Relaxed structures from a DFT study of an adatom of Re on free-standing monolayer 2H-MoS2

They can include metastable forms and reference structures, such as a clean host or a free molecule. Learned potentials proposed many of the starting structures, and made any amorphous part.

A slab (Mo36ReS72, charge +2, net moment 1 μB), relaxed in r2SCAN+rVV10:
109
Lattice="19.0338 0 0 -9.5169 16.4837 0 0 0 19" pbc="T T F"
S 0 2.001 7.634
S 9.517 1.868 7.745
S -1.563 15.555 7.724
S 1.564 15.555 7.724
S 3.219 1.816 7.794
S 15.815 1.816 7.794
S 6.366 1.866 7.757
S 12.669 1.866 7.757
S -1.609 4.564 7.818
S 1.609 4.564 7.818
S 4.777 4.604 7.809
S 7.942 4.633 7.799
S 11.093 4.633 7.799
S 14.257 4.604 7.809
S -3.186 7.313 7.826
S 0 7.287 7.817
S 3.187 7.313 7.826
S 6.374 7.367 7.849
S 12.66 7.367 7.849
S -1.591 10.033 7.798
S 1.591 10.033 7.798
S -4.779 10.062 7.843
S 4.78 10.062 7.843
S -3.161 12.785 7.78
S 0 12.781 7.753
S 3.162 12.785 7.78
S -7.754 15.471 7.78
S 7.755 15.471 7.781
S -4.702 15.554 7.789
S 4.703 15.554 7.79
S 9.517 7.387 7.865
S 7.988 10.136 7.92
S 11.047 10.136 7.92
S -6.335 12.804 7.874
S 6.336 12.804 7.875
S 9.517 12.924 8.056
Mo 0.001 0.008 8.887
Mo 6.413 0.013 9.297
Mo 9.517 0.009 9.283
Mo 12.621 0.013 9.297
Mo 1.623 2.69 9.338
Mo 17.412 2.69 9.338
Mo 4.791 2.756 9.344
Mo 7.946 2.773 9.321
Mo 11.089 2.773 9.322
Mo 14.244 2.756 9.345
Mo 0 10.965 9.339
Mo -1.565 13.726 9.306
Mo 1.565 13.726 9.306
Mo 0 5.451 9.37
Mo 3.183 5.48 9.378
Mo 6.359 5.512 9.377
Mo 9.517 5.523 9.381
Mo 12.675 5.512 9.377
Mo 15.852 5.48 9.378
Mo -1.584 8.213 9.371
Mo 1.585 8.213 9.371
Mo 4.759 8.233 9.398
Mo 14.276 8.233 9.398
Mo 7.939 8.273 9.443
Mo 11.096 8.273 9.443
Mo -6.333 10.987 9.434
Mo -3.155 10.971 9.364
Mo 3.155 10.971 9.364
Mo 6.334 10.987 9.434
Mo -4.693 13.721 9.371
Mo 4.694 13.721 9.371
Mo -6.241 16.48 9.387
Mo 6.241 16.48 9.388
Mo 9.517 11.059 9.525
Mo -7.764 13.777 9.544
Mo 7.765 13.776 9.545
S 0 1.539 10.782
S 3.224 1.84 10.909
S 6.39 1.836 10.877
S 9.517 1.831 10.863
S 12.645 1.836 10.878
S 15.811 1.84 10.91
S -1.589 4.515 10.91
S 1.59 4.514 10.909
S 4.78 4.571 10.924
S 7.94 4.574 10.918
S 11.094 4.574 10.918
S 14.255 4.571 10.924
S -3.162 7.303 10.941
S 0 7.287 10.927
S 3.162 7.303 10.941
S -1.568 10.055 10.915
S 1.568 10.055 10.915
S -3.099 12.812 10.906
S 0 12.814 10.874
S 3.1 12.812 10.906
S -4.581 15.585 10.89
S -1.54 15.569 10.853
S 1.541 15.569 10.853
S 4.582 15.584 10.89
S 6.338 7.321 10.963
S 9.517 7.322 10.982
S 12.696 7.321 10.963
S -4.716 10.056 10.954
S 4.716 10.056 10.954
S 7.916 10.095 11.025
S 11.118 10.095 11.025
S -6.195 12.766 11.002
S 6.196 12.766 11.003
Re 9.518 15.57 11.003
S 9.517 13.077 11.168
S -7.294 15.429 11.366
S 7.296 15.429 11.365

A slab (Mo36ReS72, charge +2, net moment 5 μB), relaxed in r2SCAN+rVV10:
109
Lattice="19.0338 0 0 -9.5169 16.4837 0 0 0 19" pbc="T T F"
S 9.518 1.836 7.249
S 7.932 4.579 7.249
S 11.103 4.579 7.249
S 6.349 7.324 7.249
S 9.518 7.325 7.249
S 12.686 7.324 7.249
S -1.588 10.071 7.246
S 1.59 10.072 7.247
S 0.001 12.824 7.247
S 3.171 1.831 7.302
S 6.342 1.836 7.265
S 12.693 1.836 7.266
S 15.864 1.83 7.303
S -1.589 4.561 7.288
S 1.591 4.561 7.287
S 4.761 4.574 7.265
S 14.274 4.573 7.266
S -3.174 7.32 7.253
S 0.001 7.313 7.259
S 3.176 7.32 7.253
S -4.764 10.073 7.252
S 4.765 10.074 7.253
S 7.937 10.074 7.265
S 11.098 10.074 7.265
S -6.361 12.826 7.287
S -3.183 12.827 7.258
S 3.185 12.827 7.259
S 6.362 12.826 7.288
S 9.517 12.823 7.303
S -4.771 15.58 7.287
S -1.589 15.573 7.253
S 1.59 15.573 7.253
S 4.772 15.58 7.288
S 0 1.815 7.361
S -7.944 15.576 7.36
S 7.945 15.576 7.361
Mo 6.356 0.005 8.824
Mo 9.518 0.004 8.807
Mo 12.679 0.005 8.825
Mo 4.772 2.755 8.84
Mo 7.936 2.752 8.811
Mo 11.099 2.752 8.812
Mo 14.263 2.755 8.841
Mo 0.001 5.493 8.834
Mo 3.182 5.501 8.825
Mo 6.352 5.496 8.811
Mo 9.518 5.494 8.806
Mo 12.684 5.496 8.811
Mo 15.853 5.501 8.825
Mo -1.587 8.241 8.807
Mo 1.589 8.241 8.807
Mo 4.763 8.24 8.807
Mo 7.933 8.235 8.811
Mo 11.102 8.235 8.811
Mo 14.273 8.24 8.807
Mo -3.173 10.988 8.807
Mo 0.001 10.989 8.801
Mo 3.174 10.988 8.808
Mo 6.344 10.978 8.825
Mo 9.518 10.974 8.84
Mo 12.691 10.977 8.824
Mo -4.759 13.737 8.833
Mo -1.585 13.738 8.807
Mo 1.586 13.738 8.808
Mo 4.76 13.737 8.834
Mo 0.001 0 8.916
Mo 3.195 0.015 8.878
Mo 15.84 0.015 8.879
Mo 1.611 2.759 8.878
Mo 17.424 2.759 8.879
Mo 7.933 13.71 8.879
Mo 11.102 13.709 8.878
S 6.371 1.837 10.381
S 9.517 1.834 10.367
S 12.664 1.837 10.382
S 3.213 1.854 10.418
S 15.822 1.854 10.419
S -1.604 4.623 10.399
S 1.606 4.622 10.399
S 4.777 4.598 10.382
S 7.938 4.583 10.367
S 11.097 4.583 10.367
S 14.258 4.598 10.382
S -3.176 7.34 10.369
S 0.001 7.34 10.371
S 3.178 7.339 10.369
S 6.347 7.325 10.367
S 9.518 7.318 10.367
S 12.688 7.325 10.367
S 7.924 10.048 10.382
S 11.111 10.048 10.381
S -4.748 10.062 10.369
S -1.583 10.075 10.36
S 1.584 10.075 10.36
S 4.75 10.062 10.369
S -6.315 12.782 10.398
S -3.16 12.814 10.371
S 0 12.818 10.36
S 3.161 12.814 10.372
S 6.317 12.782 10.399
S 9.518 12.775 10.418
S -4.711 15.562 10.398
S -1.572 15.565 10.369
S 1.572 15.565 10.369
S 4.712 15.562 10.4
S 0.001 1.951 10.496
S -7.827 15.508 10.495
S 7.828 15.508 10.496
Re 0.001 0 11.754

A slab (Mo36ReS72, charge +2, net moment 3 μB), relaxed in r2SCAN+rVV10:
109
Lattice="19.0338 0 0 -9.5169 16.4837 0 0 0 19" pbc="T T F"
S 0.006 2.012 7.622
S 9.518 1.867 7.744
S -1.561 15.554 7.729
S 1.561 15.553 7.729
S 3.227 1.806 7.788
S 15.807 1.806 7.784
S 6.368 1.865 7.756
S 12.666 1.863 7.755
S -1.614 4.574 7.797
S 1.617 4.578 7.798
S 4.782 4.606 7.796
S 7.943 4.631 7.793
S 11.092 4.631 7.791
S 14.254 4.606 7.794
S -3.186 7.316 7.811
S 0.001 7.294 7.802
S 3.187 7.315 7.815
S 6.372 7.368 7.837
S 9.517 7.387 7.85
S 12.663 7.367 7.835
S -1.588 10.034 7.791
S 1.589 10.035 7.793
S -4.771 10.061 7.829
S 4.772 10.061 7.832
S -6.321 12.8 7.848
S -3.157 12.785 7.778
S 0.001 12.781 7.754
S 3.157 12.784 7.779
S -7.746 15.487 7.775
S 7.74 15.481 7.774
S -4.691 15.551 7.791
S 4.691 15.55 7.791
S 7.977 10.134 7.901
S 11.056 10.135 7.899
S 6.321 12.798 7.851
S 9.517 12.916 8.011
Mo 9.509 16.473 8.854
Mo 6.415 0.014 9.3
Mo 9.517 0.01 9.286
Mo 12.619 0.012 9.3
Mo 1.618 2.701 9.309
Mo 17.42 2.693 9.306
Mo 4.789 2.758 9.337
Mo 7.948 2.773 9.32
Mo 11.088 2.774 9.319
Mo 14.246 2.758 9.334
Mo 0 10.962 9.336
Mo -1.563 13.723 9.308
Mo 1.564 13.723 9.309
Mo 0 5.453 9.352
Mo 3.19 5.481 9.364
Mo 6.359 5.515 9.367
Mo 9.518 5.526 9.37
Mo 12.677 5.514 9.365
Mo 15.846 5.482 9.361
Mo -1.582 8.211 9.36
Mo 1.583 8.212 9.362
Mo 4.757 8.234 9.388
Mo 14.278 8.234 9.385
Mo 7.939 8.275 9.426
Mo 11.097 8.275 9.424
Mo -6.323 10.987 9.416
Mo -3.153 10.968 9.357
Mo 3.153 10.967 9.359
Mo 6.325 10.988 9.419
Mo -4.693 13.718 9.366
Mo 4.693 13.717 9.367
Mo -6.219 16.47 9.394
Mo 6.221 16.474 9.391
Mo 9.517 11.061 9.497
Mo -7.768 13.758 9.498
Mo 7.77 13.758 9.501
S 0.002 1.551 10.747
S 3.223 1.836 10.898
S 6.388 1.842 10.876
S 9.519 1.835 10.865
S 12.648 1.842 10.874
S 15.811 1.837 10.896
S -1.588 4.508 10.883
S 1.588 4.513 10.887
S 4.781 4.574 10.915
S 7.942 4.58 10.91
S 11.095 4.58 10.91
S 14.256 4.575 10.912
S -3.163 7.301 10.927
S 0 7.284 10.916
S 3.163 7.302 10.929
S 12.695 7.325 10.949
S -1.568 10.049 10.909
S 1.568 10.05 10.911
S -4.717 10.055 10.944
S 4.718 10.055 10.947
S -3.104 12.806 10.903
S 0 12.809 10.876
S 3.104 12.806 10.905
S -4.575 15.575 10.894
S -1.539 15.567 10.856
S 1.54 15.568 10.857
S 4.579 15.577 10.893
S 6.341 7.326 10.951
S 9.519 7.33 10.967
S 7.918 10.099 11.004
S 11.118 10.1 11.002
S -6.208 12.77 10.991
S 6.209 12.771 10.992
Re 9.52 15.591 10.991
S 9.518 13.05 11.102
S -7.305 15.426 11.378
S 7.309 15.429 11.376

A slab (Mo36ReS72, net moment 1 μB), relaxed in r2SCAN+rVV10:
109
Lattice="19.0338 0 0 -9.5169 16.4837 0 0 0 19" pbc="T T F"
S 0 2.065 7.625
S 3.222 1.813 7.828
S 15.812 1.813 7.828
S 6.365 1.865 7.799
S 9.517 1.868 7.789
S 12.67 1.865 7.799
S -1.613 4.582 7.848
S 1.613 4.582 7.848
S 4.777 4.611 7.848
S 7.942 4.637 7.844
S 11.093 4.637 7.845
S 14.257 4.611 7.848
S -1.587 10.031 7.842
S 1.588 10.031 7.842
S -3.153 12.778 7.826
S 0 12.775 7.796
S 3.154 12.778 7.826
S -7.753 15.463 7.837
S -4.699 15.541 7.836
S 4.7 15.541 7.835
S 7.755 15.463 7.838
S -1.563 15.551 7.768
S 1.564 15.551 7.768
S -3.184 7.318 7.868
S 0 7.294 7.855
S 3.184 7.318 7.868
S 6.373 7.375 7.898
S 9.517 7.398 7.917
S 12.661 7.375 7.898
S -4.77 10.059 7.893
S 4.77 10.059 7.893
S -6.318 12.793 7.925
S 6.319 12.793 7.926
S 7.979 10.152 7.98
S 11.055 10.152 7.98
S 9.517 12.959 8.133
Mo 0.001 0.066 8.895
Mo 6.414 0.008 9.338
Mo 9.517 0.007 9.324
Mo 12.62 0.009 9.338
Mo -1.559 13.72 9.35
Mo 1.56 13.72 9.35
Mo 1.617 2.704 9.352
Mo 17.417 2.704 9.353
Mo 4.786 2.761 9.379
Mo 7.944 2.773 9.363
Mo 11.09 2.773 9.363
Mo 14.248 2.761 9.379
Mo 0 5.459 9.403
Mo 3.182 5.486 9.415
Mo 6.357 5.516 9.419
Mo 9.517 5.528 9.425
Mo 12.677 5.517 9.42
Mo 15.852 5.486 9.415
Mo -4.749 8.232 9.444
Mo -1.581 8.213 9.414
Mo 1.582 8.213 9.414
Mo 4.75 8.232 9.444
Mo -3.143 10.965 9.411
Mo 0 10.96 9.383
Mo 3.144 10.965 9.411
Mo -4.677 13.704 9.422
Mo 4.678 13.704 9.422
Mo -6.224 16.481 9.429
Mo 6.225 16.481 9.428
Mo 7.936 8.282 9.491
Mo 11.099 8.282 9.491
Mo -6.307 10.982 9.491
Mo 6.308 10.982 9.492
Mo 9.517 11.075 9.58
Mo -7.707 13.749 9.622
Mo 7.707 13.749 9.624
S 0 1.545 10.793
S 3.213 1.842 10.938
S 6.382 1.836 10.913
S 9.517 1.83 10.902
S 12.652 1.836 10.913
S 15.82 1.842 10.938
S -1.586 4.512 10.938
S 1.587 4.512 10.938
S 0 12.81 10.918
Re 9.517 15.548 10.93
S -4.581 15.581 10.933
S -1.54 15.568 10.893
S 1.541 15.568 10.893
S 4.582 15.582 10.933
S 4.775 4.571 10.961
S 7.938 4.576 10.958
S 11.096 4.576 10.959
S 14.259 4.571 10.961
S -3.155 7.3 10.985
S 0 7.283 10.968
S 3.156 7.3 10.984
S 6.336 7.324 11.007
S 9.517 7.33 11.026
S 12.698 7.324 11.007
S -4.697 10.045 11.006
S -1.561 10.049 10.961
S 1.562 10.049 10.961
S 4.698 10.045 11.006
S -3.083 12.805 10.954
S 3.084 12.805 10.955
S 7.91 10.102 11.077
S 11.124 10.103 11.077
S -6.149 12.746 11.081
S 6.15 12.746 11.082
S 9.518 13.047 11.171
S -7.3 15.408 11.375
S 7.3 15.41 11.375

A slab (Mo36ReS72, net moment 3 μB), relaxed in r2SCAN+rVV10:
109
Lattice="19.0338 0 0 -9.5169 16.4837 0 0 0 19" pbc="T T F"
S 6.325 1.832 7.418
S 9.507 1.83 7.391
S 12.689 1.828 7.391
S 15.861 1.834 7.411
S -1.579 4.576 7.395
S 1.588 4.551 7.433
S 4.75 4.561 7.419
S 7.919 4.571 7.392
S 11.094 4.572 7.376
S 14.271 4.572 7.376
S -3.168 7.329 7.361
S 0.009 7.319 7.385
S 3.174 7.318 7.394
S 6.338 7.317 7.39
S 9.508 7.319 7.375
S 12.684 7.322 7.362
S -4.753 10.074 7.36
S -1.577 10.077 7.369
S 1.595 10.075 7.382
S 4.762 10.074 7.388
S 7.927 10.072 7.387
S 11.097 10.071 7.373
S -6.341 12.825 7.389
S -3.172 12.831 7.383
S 0.007 12.826 7.382
S 3.186 12.828 7.395
S 6.357 12.83 7.407
S 9.517 12.816 7.403
S -4.778 15.583 7.429
S -1.591 15.573 7.394
S 1.59 15.57 7.39
S 4.774 15.574 7.409
S 0.006 1.813 7.495
S 3.152 1.822 7.475
S -7.939 15.579 7.482
S 7.95 15.579 7.456
Mo 9.519 -0.001 8.947
Mo 11.098 2.747 8.94
Mo -3.182 5.509 8.927
Mo 9.513 5.492 8.936
Mo 12.683 5.495 8.925
Mo -4.758 8.242 8.914
Mo -1.585 8.246 8.925
Mo 1.588 8.247 8.942
Mo 4.759 8.243 8.946
Mo 7.929 8.236 8.938
Mo 11.102 8.235 8.923
Mo -6.336 10.973 8.924
Mo -3.168 10.987 8.924
Mo 0.004 10.991 8.932
Mo 3.176 10.991 8.943
Mo 6.344 10.985 8.949
Mo 9.518 10.975 8.948
Mo -1.581 13.735 8.941
Mo 1.59 13.738 8.944
Mo 3.187 -0.001 9.029
Mo 12.687 0.001 8.951
Mo 15.853 0.032 8.979
Mo 4.758 2.746 8.999
Mo 7.929 2.746 8.956
Mo 1.592 2.759 9.036
Mo 14.265 2.754 8.952
Mo 17.408 2.771 8.978
Mo -0.002 5.503 8.961
Mo 3.174 5.503 8.968
Mo 6.343 5.492 8.956
Mo -4.752 13.729 8.957
Mo 4.767 13.74 8.961
Mo 7.956 13.711 8.973
Mo 11.101 13.689 8.968
Mo -9.514 16.476 9.004
Mo -3.164 16.48 8.967
S 6.363 1.828 10.53
S 9.521 1.831 10.503
S 12.676 1.837 10.503
S 15.831 1.854 10.535
S -1.62 4.629 10.507
S 1.592 4.631 10.541
S 4.765 4.595 10.53
S 7.937 4.582 10.505
S 11.103 4.583 10.489
S 14.264 4.598 10.489
S -3.179 7.34 10.477
S -0.007 7.346 10.497
S 3.173 7.345 10.508
S 6.347 7.33 10.502
S 9.521 7.323 10.487
S 12.691 7.327 10.475
S -4.75 10.061 10.476
S -1.586 10.074 10.482
S 1.585 10.079 10.495
S 4.757 10.073 10.502
S 7.93 10.059 10.5
S 11.114 10.054 10.485
S -6.322 12.769 10.501
S -3.16 12.805 10.495
S 0.004 12.816 10.495
S 3.172 12.819 10.504
S 6.346 12.806 10.515
S 9.523 12.782 10.529
S -4.713 15.545 10.537
S -1.57 15.558 10.508
S 1.585 15.565 10.504
S 4.746 15.573 10.518
S 3.186 1.837 10.581
S 7.89 15.543 10.638
S -7.748 15.384 10.739
S -0.069 2.104 10.766
Re 0.117 0.079 11.64

A slab (Mo36ReS72, net moment 5 μB), relaxed in r2SCAN+rVV10:
109
Lattice="19.0338 0 0 -9.5169 16.4837 0 0 0 19" pbc="T T F"
S -0.004 1.829 7.247
S 3.174 1.834 7.234
S 6.349 1.835 7.232
S 9.521 1.835 7.239
S -1.589 4.571 7.248
S 1.584 4.579 7.236
S 4.761 4.582 7.235
S 7.935 4.583 7.241
S 11.105 4.581 7.247
S -3.175 7.323 7.244
S -0.002 7.324 7.238
S 3.173 7.326 7.238
S 6.351 7.33 7.248
S -4.766 10.072 7.246
S -1.588 10.07 7.236
S 1.589 10.074 7.239
S -6.346 12.818 7.243
S -3.172 12.818 7.232
S -0.001 12.82 7.233
S 3.175 12.826 7.248
S -7.924 15.573 7.235
S -4.756 15.569 7.232
S -1.583 15.57 7.232
S 1.59 15.572 7.242
S 12.693 1.831 7.251
S 15.862 1.822 7.262
S 14.276 4.576 7.25
S 9.517 7.331 7.254
S 12.686 7.327 7.251
S 4.767 10.074 7.253
S 7.933 10.078 7.271
S 11.094 10.077 7.263
S 6.347 12.821 7.292
S 9.502 12.824 7.293
S 7.928 15.549 7.294
S 4.762 15.57 7.262
Mo 3.181 0.004 8.793
Mo 6.348 0.002 8.787
Mo 9.516 0.002 8.793
Mo 12.684 0.003 8.81
Mo 15.849 -0.001 8.83
Mo -1.586 2.744 8.811
Mo 4.762 2.749 8.789
Mo 7.932 2.748 8.792
Mo 11.103 2.749 8.801
Mo 14.275 2.748 8.81
Mo 1.59 2.751 8.793
Mo -3.172 5.494 8.803
Mo 0 5.494 8.796
Mo 3.172 5.493 8.792
Mo 6.345 5.493 8.797
Mo 9.518 5.494 8.803
Mo 12.69 5.494 8.805
Mo -4.758 8.241 8.803
Mo -1.587 8.241 8.795
Mo 1.585 8.24 8.793
Mo 4.755 8.234 8.801
Mo 7.931 8.237 8.815
Mo 11.105 8.24 8.812
Mo -6.345 10.99 8.808
Mo -3.172 10.989 8.793
Mo -0.002 10.988 8.79
Mo 3.17 10.988 8.802
Mo 6.343 10.972 8.828
Mo 9.516 10.98 8.836
Mo -4.751 13.738 8.789
Mo -1.587 13.737 8.787
Mo 1.577 13.738 8.795
Mo 4.741 13.749 8.818
Mo 7.922 13.728 8.841
Mo -7.917 13.764 8.8
Mo -9.488 16.478 8.804
S 3.18 1.837 10.347
S 6.346 1.831 10.345
S 1.589 4.58 10.35
S 4.758 4.576 10.348
S -1.586 10.074 10.348
S -3.169 12.822 10.346
S -0.009 12.819 10.347
S -4.749 15.571 10.345
S -1.588 15.568 10.344
S 0.015 1.837 10.357
S 9.513 1.831 10.351
S 12.683 1.836 10.363
S 15.859 1.843 10.375
S -1.582 4.581 10.358
S 7.929 4.575 10.353
S 11.103 4.578 10.359
S 14.276 4.582 10.363
S -3.169 7.328 10.357
S 0 7.326 10.35
S 3.166 7.319 10.351
S 6.339 7.316 10.36
S 9.519 7.318 10.366
S 12.695 7.324 10.363
S -4.752 10.075 10.356
S 1.579 10.07 10.35
S 4.738 10.052 10.365
S 7.93 10.056 10.387
S 11.118 10.064 10.377
S -6.328 12.83 10.353
S 3.144 12.818 10.359
S -7.908 15.58 10.368
S 1.574 15.568 10.355
S 4.741 15.576 10.382
S 6.254 12.778 10.463
S 9.581 12.824 10.461
S 7.957 15.604 10.463
Re 7.936 13.733 11.768

A slab (Mo36ReS72, charge +1), relaxed in r2SCAN+rVV10:
109
Lattice="19.0338 0 0 -9.5169 16.4837 0 0 0 19" pbc="T T F"
S 0 2.026 7.639
S 3.228 1.816 7.82
S 15.806 1.816 7.82
S 6.369 1.866 7.79
S 9.517 1.87 7.78
S 12.665 1.866 7.79
S -1.612 4.568 7.842
S 1.612 4.568 7.841
S 4.781 4.61 7.839
S 7.943 4.639 7.835
S 11.091 4.639 7.835
S 14.254 4.61 7.839
S 0 7.287 7.846
S -1.589 10.03 7.833
S 1.589 10.03 7.833
S -3.155 12.78 7.818
S 0 12.775 7.787
S 3.156 12.78 7.818
S -7.734 15.463 7.833
S -4.691 15.545 7.827
S 4.691 15.545 7.827
S 7.735 15.463 7.834
S -1.561 15.552 7.76
S 1.561 15.552 7.76
S -3.186 7.314 7.858
S 3.186 7.314 7.858
S 6.377 7.375 7.889
S 9.517 7.399 7.909
S 12.658 7.375 7.889
S -4.775 10.06 7.884
S 4.776 10.06 7.883
S -6.326 12.8 7.926
S 6.327 12.8 7.925
S 7.989 10.153 7.972
S 11.045 10.153 7.973
S 9.517 12.965 8.14
Mo 0 0.023 8.885
Mo 6.419 0.011 9.332
Mo 9.517 0.008 9.317
Mo 12.615 0.011 9.331
Mo -1.559 13.721 9.342
Mo 1.56 13.721 9.342
Mo 3.304 0.007 9.423
Mo 15.73 0.007 9.423
Mo 1.623 2.691 9.353
Mo 17.411 2.691 9.354
Mo 4.792 2.762 9.372
Mo 7.946 2.776 9.355
Mo 11.088 2.775 9.355
Mo 14.242 2.762 9.372
Mo 0 5.449 9.395
Mo 3.183 5.481 9.406
Mo 6.36 5.517 9.411
Mo 9.517 5.529 9.418
Mo 12.674 5.517 9.411
Mo 15.851 5.48 9.406
Mo -4.753 8.231 9.435
Mo -1.582 8.209 9.404
Mo 1.583 8.209 9.403
Mo 4.754 8.231 9.434
Mo -3.147 10.966 9.402
Mo 0 10.96 9.373
Mo 3.148 10.966 9.401
Mo -4.677 13.709 9.416
Mo 4.677 13.709 9.415
Mo 7.938 8.282 9.485
Mo 11.097 8.282 9.486
Mo -6.319 10.983 9.481
Mo 6.32 10.983 9.481
Mo 9.517 11.078 9.579
Mo -7.715 13.77 9.626
Mo 7.715 13.77 9.626
S 0 1.512 10.781
S 3.225 1.846 10.937
S 6.388 1.839 10.907
S 9.517 1.832 10.896
S 12.646 1.839 10.908
S 15.809 1.846 10.937
S -1.587 4.506 10.932
S 1.588 4.506 10.931
S -3.083 12.805 10.947
S 0 12.808 10.91
S 3.084 12.805 10.947
S -4.571 15.585 10.93
S -1.537 15.568 10.887
S 1.538 15.568 10.887
S 4.571 15.585 10.929
S 4.778 4.573 10.954
S 7.939 4.577 10.952
S 11.095 4.577 10.952
S 14.256 4.573 10.954
S -3.157 7.297 10.974
S 0 7.279 10.957
S 3.157 7.297 10.974
S 6.336 7.323 11
S 9.517 7.328 11.022
S 12.698 7.323 11
S -4.703 10.046 10.996
S -1.563 10.047 10.951
S 1.564 10.047 10.951
S 4.704 10.046 10.995
Re 9.517 15.539 10.962
S 7.913 10.102 11.071
S 11.122 10.103 11.072
S -6.153 12.746 11.066
S 6.154 12.746 11.065
S 9.517 13.079 11.214
S -7.288 15.422 11.361
S 7.288 15.422 11.361

A slab (Mo36ReS72, charge +1, net moment 2 μB), relaxed in r2SCAN+rVV10:
109
Lattice="19.0338 0 0 -9.5169 16.4837 0 0 0 19" pbc="T T F"
S 0.001 2.014 7.622
S 6.361 1.863 7.748
S 9.517 1.865 7.736
S 12.674 1.863 7.747
S 0 12.781 7.743
S -1.566 15.554 7.717
S 1.567 15.554 7.716
S 3.213 1.811 7.787
S 15.822 1.811 7.786
S -1.608 4.569 7.805
S 1.609 4.569 7.805
S 4.774 4.602 7.797
S 7.94 4.63 7.786
S 11.095 4.63 7.785
S 14.261 4.603 7.796
S -3.183 7.315 7.812
S 0.001 7.291 7.805
S 3.184 7.315 7.812
S 6.37 7.365 7.833
S 9.517 7.385 7.846
S 12.665 7.366 7.832
S -1.589 10.035 7.787
S 1.59 10.035 7.786
S -4.772 10.062 7.826
S 4.773 10.062 7.826
S -3.161 12.786 7.769
S 3.162 12.786 7.769
S -7.775 15.484 7.764
S 7.777 15.484 7.763
S -4.713 15.554 7.783
S 4.714 15.554 7.782
S 7.978 10.136 7.897
S 11.057 10.136 7.897
S -6.331 12.803 7.852
S 6.332 12.803 7.851
S 9.518 12.919 8.008
Mo 0 0.029 8.9
Mo 6.408 0.01 9.288
Mo 9.517 0.007 9.273
Mo 12.627 0.01 9.287
Mo 1.621 2.698 9.324
Mo 17.414 2.698 9.323
Mo 4.786 2.756 9.334
Mo 7.944 2.771 9.31
Mo 11.091 2.771 9.309
Mo 14.249 2.756 9.333
Mo 0.001 10.965 9.328
Mo -1.566 13.725 9.297
Mo 1.567 13.725 9.296
Mo 0.001 5.456 9.358
Mo 3.182 5.484 9.365
Mo 6.358 5.512 9.362
Mo 9.517 5.523 9.363
Mo 12.677 5.512 9.361
Mo 15.852 5.484 9.364
Mo -4.755 8.235 9.382
Mo -1.583 8.215 9.359
Mo 1.584 8.215 9.359
Mo 4.756 8.235 9.382
Mo 7.937 8.274 9.42
Mo 11.098 8.274 9.42
Mo -6.324 10.987 9.414
Mo -3.153 10.971 9.35
Mo 3.154 10.971 9.35
Mo 6.325 10.987 9.413
Mo -4.697 13.718 9.357
Mo 4.698 13.718 9.357
Mo -6.25 16.475 9.384
Mo 6.251 16.475 9.383
Mo 9.517 11.062 9.494
Mo -7.779 13.765 9.5
Mo 7.78 13.765 9.5
S 0 1.571 10.787
S -1.543 15.568 10.842
S 1.545 15.568 10.842
S 3.218 1.839 10.899
S 6.386 1.835 10.866
S 9.518 1.83 10.851
S 12.65 1.835 10.865
S 15.817 1.839 10.898
S -1.59 4.52 10.897
S 1.59 4.52 10.897
S 4.778 4.573 10.91
S 7.94 4.576 10.902
S 11.095 4.575 10.902
S 14.257 4.572 10.91
S -3.162 7.306 10.927
S 0.001 7.29 10.915
S 3.163 7.306 10.927
S 6.34 7.324 10.944
S 12.695 7.324 10.944
S -4.715 10.057 10.939
S -1.568 10.056 10.903
S 1.569 10.056 10.903
S 4.716 10.057 10.939
S -3.104 12.811 10.894
S 0.001 12.814 10.863
S 3.105 12.811 10.893
S -4.59 15.58 10.879
S 4.591 15.58 10.878
S 9.517 7.327 10.959
S 7.916 10.098 10.999
S 11.119 10.098 10.999
S -6.209 12.773 10.984
S 6.21 12.773 10.984
Re 9.517 15.616 11.021
S 9.517 13.036 11.098
S -7.307 15.423 11.378
S 7.308 15.423 11.377
